r2SCAN with the gap of HSE06, with independent particles gives TlPb2LaSnSe4S (space group R3m) a film extinction coefficient at 365 nm of 2.55 and an optical constant n of the film at a wavelength of 365 nm of 4.02.
r2SCAN with the gap of HSE06, with independent particles gives the manganese cobalt silicide MnCoSi3 (space group Pbcn) a film extinction coefficient at 365 nm of 2.02 and an optical constant n of the film at a wavelength of 365 nm of 3.64.
r2SCAN+U with the gap of HSE06, with independent particles predicts that Ba2YCoO5 (space group P21/c) has a film extinction coefficient at 365 nm of 0.02 and an optical constant n of the film at a wavelength of 365 nm of 2.17.
r2SCAN with the gap of HSE06, with independent particles predicts that the lithium scandium nickel silicide LiScNiSi (space group F-43m) has a film extinction coefficient at 365 nm of 2.09 and an optical constant n of the film at a wavelength of 365 nm of 3.61.
r2SCAN, with independent particles gives the lanthanum ruthenium iridium boride LaRu2IrB2 (space group Cmmm) a film extinction coefficient at 365 nm of 2.83 and an optical constant n of the film at a wavelength of 365 nm of 3.23.
r2SCAN, with independent particles gives PrCr2Si2C (space group P4/mmm) a film extinction coefficient at 365 nm of 2.28 and an optical constant n of the film at a wavelength of 365 nm of 2.89.
r2SCAN+U with the gap of HSE06, with independent particles gives TiOTe (space group P213) a film extinction coefficient at 365 nm of 2.81 and an optical constant n of the film at a wavelength of 365 nm of 3.84.
r2SCAN, with independent particles predicts that W4Cu2Ga7Al2Ge (space group P-42m) has a film extinction coefficient at 365 nm of 2.75 and an optical constant n of the film at a wavelength of 365 nm of 3.90.
r2SCAN+rVV10 with the gap of HSE06, with independent particles gives ordered Hg0.5Cd0.5As2 (space group C2221) a film extinction coefficient at 365 nm of 2.55 and an optical constant n of the film at a wavelength of 365 nm of 3.38.
r2SCAN, with independent particles predicts that the molybdenum gallium silicide MoGaSi (space group Fdd2) has a film extinction coefficient at 365 nm of 1.76 and an optical constant n of the film at a wavelength of 365 nm of 3.82.
r2SCAN, with independent particles gives SrOs2RhIrB4 (space group P2) a film extinction coefficient at 365 nm of 2.43 and an optical constant n of the film at a wavelength of 365 nm of 3.20.
r2SCAN, with independent particles predicts that the titanium tungsten phosphide TiWP4 (space group Cm) has a film extinction coefficient at 365 nm of 2.18 and an optical constant n of the film at a wavelength of 365 nm of 4.01.
r2SCAN, with independent particles gives the Ti-Ni-Zn compound TiNi2Zn (space group Fm-3m) a film extinction coefficient at 365 nm of 3.61 and an optical constant n of the film at a wavelength of 365 nm of 2.98.
r2SCAN, with independent particles gives the Hf-Os-Ir-Zn compound Hf2Os3IrZn2 (space group Pn-3m) a film extinction coefficient at 365 nm of 2.37 and an optical constant n of the film at a wavelength of 365 nm of 3.62.
r2SCAN, with independent particles gives Sc3SiN2 (space group P63/mmc) a film extinction coefficient at 365 nm of 1.74 and an optical constant n of the film at a wavelength of 365 nm of 2.09.
r2SCAN, with independent particles predicts that YBi6S4 (space group R-3m) has a film extinction coefficient at 365 nm of 2.44 and an optical constant n of the film at a wavelength of 365 nm of 3.38.